Calculated properties

HSE06 gives substitutional Ge on the Sn site (Ge$_{Sn}$) (next to 4 Sn) in ordered Si$_{0.5}$Sn$_{0.5}$ in I-4m2, no. 119 (20% Ge) a density of states within about 0.4 eV of the Fermi level of 0.013 states/eV per atom.